{"formula": "ZnY2GeN4", "sg": "Fmm2", "xc": "DFT-r2SCAN", "atomic volume [Å^3/atom]": 14.8}
{"formula": "monoclinic NiCo2Se4", "sg": "C2/m", "case": "(001) facet, film 10.5 angstroms in thickness", "xc": "DFT-PBEsol", "density of states within about 0.2 eV of the Fermi energy [states/eV per atom]": 0.945}
{"formula": "TiHf2NbO8", "sg": "Cmmm", "xc": "TASK", "highest spin magnetic moment among all atomic sites [μ_B]": 0.862}
{"formula": "tin mercury sulfide SnHg3S4", "sg": "I-42m", "xc": "PET-OMAD-S (machine-learned potential)", "atomic volume [Å^3/atom]": 27.1}
{"formula": "chalcopyrite ZnSnP2", "sg": "I-42d", "case": "Pd substituting for Sn, 1 in 8", "xc": "DFT-PBEsol", "remark": "doubtful", "ΔE_sub [eV]": 1.10}
{"formula": "CaMg2AsSb", "sg": "P3m1", "case": "neutral Mg vacancy (7-fold site), 45-atom cell", "xc": "LAK", "calculated largest energy gap near the Fermi level [eV]": 1.566, "calculated energy gap between occupied and unoccupied states [eV]": 0.000}
{"formula": "Ir-Co-Ni-Al compound Ir2CoNiAl4", "sg": "P4/mmm", "case": "Au atom occupying a Ni lattice site (AuNi), 1-in-4 replacement", "xc": "PBEsol+DMFT", "max. long-lived d moment (PM state) [μ_B]": 0.379, "instantaneous d-shell moment (maximum over sites) [μ_B]": 1.372}
{"formula": "ZrNiAuAl", "sg": "P-3m1", "case": "(10-10) surface, 11.0 Å film", "xc": "DFT-HSE06", "calculated electronic band gap [eV]": 0.00}
{"formula": "tungsten digermanide (WGe2)", "sg": "I4/mmm", "case": "Au atom occupying a W lattice site (AuW), 1-in-9 replacement", "xc": "DFT-PBEsol", "density of states within about 0.4 eV of the Fermi energy [states/eV per atom]": 0.262}
{"formula": "Sc2AlN3", "case": "(100) film, about 11 Å thick ({211} on the underlying cubic axes), with Ga for the outermost Sc", "xc": "DFT (LDA)", "calculated electronic band gap [eV]": 0.00}
{"formula": "Zr-Rh-Ga compound Zr4RhGa", "sg": "I422", "case": "(100) facet, film 13.3 angstroms in thickness", "xc": "HSE12", "remark": "doubtful: it includes the strain energy of another functional's geometry", "surface energy σ [J m-2]": 1.92}
{"formula": "stannite Cu2HgGeS4", "xc": "HISS", "calculated largest energy gap near the Fermi level [eV]": 1.783, "calculated energy gap between occupied and unoccupied states [eV]": 1.783, "expt.": "Cu2HgGeS4 (high-temperature orthorhombic, Pmn21): band gap 1.6 eV"}
{"formula": "Al-Cu compound AlCu", "case": "(010) film, around 8 Å in thickness, indices relative to the ordered structure's axes, outermost Al exchanged for Sn", "xc": "optB86b-vdW", "work function [eV]": 4.19}
{"formula": "yttrium palladium platinum silicide Y2Pd5PtSi", "sg": "Cm", "xc": "DFT-PBEsol", "remark": "doubtful: the cell and its end members may not have kept one structure", "energy of mixing ΔE_mix (reference states: Y2Pt6Si and Y2Pd6Si, both in space group R-3m) [meV per atom]": -7.507}
{"formula": "Ca3Mg6Sb2PAs3", "sg": "P31m", "xc": "DFT-r2SCAN", "atomic volume [Å^3/atom]": 24.7}
{"formula": "lithium zinc chloride LiZnCl3", "case": "neutral Li vacancy (VLi) in a sheet, 40-atom simulation cell", "xc": "DFT-r2SCAN", "remark": "doubtful", "work function [eV]": 8.10}